Simulation summary

Q: What does DFT (r2SCAN) give for monoclinic CuZn₂O₃ (space group P2/m, #10)?
A: The atomic volume is 11.3 Å³/atom.

Task: estimate the r2SCAN+rVV10 result for MgSc2SiSe6 (space group P-1).
Answer: atomic volume 24.4 Å³/atom

Q: What does DFT (r2SCAN) give for monoclinic GdV (space group C2/m, #12)?
A: The atomic volume is 24.3 Å³/atom.

Task: estimate the DFT (r2SCAN) result for tetragonal Co₂Pd₅PbSeS (space group I4mm, #107).
Answer: atomic volume 15.6 Å³/atom

Q: What does DFT (r2SCAN) give for orthorhombic Mn₅AgGe₄ (space group Amm2, #38)?
A: The atomic volume is 16.6 Å³/atom.

Task: estimate the r2SCAN+rVV10 result for hexagonal Mg₃BiAs₂P (space group P6₃mc, #186).
Answer: atomic volume 23.9 Å³/atom

Task: estimate the r2SCAN+U result for MnFeVF6 (space group C2).
Answer: atomic volume 12.3 Å³/atom

Q: What does DFT (r2SCAN) give for trigonal Sc₃Ni₅Cu₇Cd₃ (space group P3m1, #156)?
A: The atomic volume is 13.8 Å³/atom.

Q: What does r2SCAN+rVV10 give for rhombohedral AlSnAsO₄ (space group R3m, #160)?
A: The atomic volume is 16.5 Å³/atom.

Task: estimate the r2SCAN+rVV10 result for NbIn3Sn (space group R-3m).
Answer: atomic volume 26.8 Å³/atom

Q: What does r2SCAN+rVV10 give for orthorhombic TbInS₃ (space group Cmcm, #63) (spin polarization neglected)?
A: The atomic volume is 21.1 Å³/atom.

Q: What does DFT (r2SCAN) give for rhombohedral NiGe₆ (space group R3̄m, #166)?
A: The atomic volume is 19.4 Å³/atom.

Task: estimate the r2SCAN+rVV10 result for triclinic Ca₂MoSe₃ (space group P1̄, #2).
Answer: atomic volume 24.4 Å³/atom

Task: estimate the r2SCAN+rVV10 result for orthorhombic NiMnS₂ (space group Pnnm, #58).
Answer: atomic volume 15.3 Å³/atom

Task: estimate the DFT (r2SCAN) result for hexagonal WGaSi (space group P6₁22, #178).
Answer: atomic volume 14.2 Å³/atom

Q: What does r2SCAN+rVV10 give for orthorhombic ScTiSbO₆ (space group Pnc2, #30)?
A: The atomic volume is 11.0 Å³/atom.